[vdW-DF2] TlMg₇ in P6̄m2, hexagonal: volume = 24 Å^3/atom
[r²SCAN] Hg₂CdS₂Se in R3m, rhombohedral: elastic stiffness c44 = 12.10 GPa, Poisson's ratio νH in the Hill approximation = 0.379, polycrystalline longitudinal sound velocity = 3.342 km/s, polycrystalline shear wave velocity = 1.475 km/s, Debye temperature from elastic wave velocities = 165.1 K
[r²SCAN] NiTe in I4/m: elastic stiffness c33 = 177.0 GPa, elastic stiffness c44 = 41.53 GPa, Poisson's ratio νH in the Hill approximation = 0.352, polycrystalline longitudinal sound velocity = 3.901 km/s, polycrystalline shear wave velocity = 1.865 km/s, Debye temperature from elastic wave velocities = 230.0 K
[r2SCAN+D3(BJ)] BiAsSb₂S₃Te₃ in Pm, monoclinic, on the lattice of ScBiSb2S3Te3: reflectivity at 589 nm = 54.58 %, index of refraction at 589 nm = 5.137, k at 589 nm = 2.753, index of refraction at 193 nm = 1.040, k at 193 nm = 1.518
[HSE] HfSn2TiS8 in C2/m, +2.4% biaxial strain in the (001) plane: d_max from Ti to its first coordination shell = 2.507 angstrom, (001) out-of-plane strain = -1.007 %
[HSE] ordered Hf₀.₅Zr₀.₅SiC₂ in P3m1, trigonal: calculated minimum direct energy gap = 1.504 eV, optical transition energy (median) = 4.782 eV
[r²SCAN] PdAgCuS4 in Imma, at 1.5 GPa: a-axis lattice constant = 6.658 angstrom, unit-cell parameter b = 7.056 angstrom, lattice constant c = 10.93 angstrom, theoretical density = 5.255 g/cm³, mean NN distance = 2.342 angstrom, min. Ag–1NN distance = 2.428 angstrom
[AK13] Sn3Zr2SSe9 in P3m1, +3% uniaxial strain along [11-20]: calculated minimum direct energy gap = 1.217 eV
[r²SCAN] InNi₈Ca₃ in R3m, rhombohedral, at 10 GPa: a-axis lattice constant = 4.855 angstrom, lattice constant c = 23.91 angstrom, theoretical density = 7.192 g/cm³, mean NN distance = 2.545 angstrom, min. Ni–1NN distance = 2.390 angstrom, d_max from Ni to its first coordination shell = 2.464 angstrom
[SevenNet-l3i5 (machine-learned potential)] In₂BNP₂ in Cm, monoclinic: arithmetic mean of the Voigt and Reuss shear moduli = 29.65 GPa, Hill Young's modulus EH = 79.88 GPa, Poisson's ratio νH in the Hill approximation = 0.347, polycrystalline longitudinal sound velocity = 4.986 km/s, polycrystalline shear wave velocity = 2.414 km/s, Debye temperature from elastic wave velocities = 312.8 K
[N12] PtTi₃ in Cmcm, orthorhombic: formation energy per atom = -0.4 eV/atom
[LDA+U] FeBr3 in R-3, at 2 GPa: magnetization M = 0.0 μ_B/atom
[MACE-MPA-0+D3(BJ) (machine-learned potential)] Ga4SeS3 in Pm: relative energy E_rel (reference: Cm ordering) = -0.025 meV/atom
[PET-OMat-S (machine-learned potential)] GdC₂ in C2/m, monoclinic (remark: without LO-TO splitting): highest Γ-point phonon frequency = 1680 cm⁻¹
[r²SCAN] Pt₂CeMgP₂ in P3̄m1, trigonal: volume = 18 Å^3/atom
[r2SCAN+D3(BJ)] PuBr3-type NdBr₃: volume = 30 Å^3/atom
[HSE] SnPb₄S₃Se₂ in I4/mmm, tetragonal, +2% uniaxial strain along [110]: calculated minimum direct energy gap = 0.543 eV, strain energy per atom = 3.926 meV/atom, σ (uniaxial, tension positive) = 2.266 GPa
[CHGNet 0.3.0 (machine-learned potential)] C49 HfGe₂, -1% uniaxial strain along [001]: strain energy per atom = 0.415 meV/atom, σ (uniaxial, tension positive) = -0.886 GPa
[MS0] GeTiSe₃ in R3̄, rhombohedral, at 4.5 GPa: calculated energy gap = 0.0 eV
[GGA-PBEsol] Ni₂Co₂Fe₃Mn in Amm2, orthorhombic, at 10 GPa: magnetization M = 1.1 μ_B/atom
[r²SCAN] Fe4Co4PtNi in Amm2, at 5 GPa: average DOS within approximately ±0.2 eV of the Fermi level = 0.709 states/eV per atom, near-EF spin polarization = -67.07 %, largest atomic spin magnetic moment = 2.945 μ_B
[DD-PBE0] ordered Sn₀.₅Si₁.₅O₃ in R3, rhombohedral: calculated energy gap = 3.0 eV
[HSE] Al₃In₃P₅Sb in P3m1, trigonal, +3% biaxial strain in the (10-10) plane: calculated energy gap = 0.0 eV
[HSE] LaSH in P6̄m2, hexagonal, at 12 GPa: a-axis lattice constant = 3.855 angstrom, lattice constant c = 3.773 angstrom, theoretical density = 5.882 g/cm³, mean NN distance = 2.456 angstrom, min. H–1NN distance = 2.226 angstrom, d_max from H to its first coordination shell = 2.226 angstrom
[r²SCAN] CoInSb in F4̄3m, cubic: volume = 19 Å^3/atom
[r2SCAN+rVV10] TaHf₃Se₈ in P3̄m1, trigonal: volume = 24 Å^3/atom
[SCAN] SnHgSeTe in P3m1, trigonal: average DOS within approximately ±0.2 eV of the Fermi level = 0.244 states/eV per atom
[rev-vdW-DF2] cyclohexaselenium (Se), at 4.5 GPa: effective mass of electrons = 0.13 m_e
[r²SCAN] Li₄BaSb₂ in R3̄m, rhombohedral: hole eff. mass (directional harmonic avg.) = 0.348 m_e
[Hartree-Fock] Sc2CuInO5 in P3m1, at 3 GPa: calculated minimum direct energy gap = 7.928 eV
[r²SCAN] CoRu₃Zr₂Si₂Ge in Amm2, orthorhombic: volume = 15 Å^3/atom
[GGA-PBEsol] Co₃Mn₂Ge in P3̄m1, trigonal: magnetization M = 1.5 μ_B/atom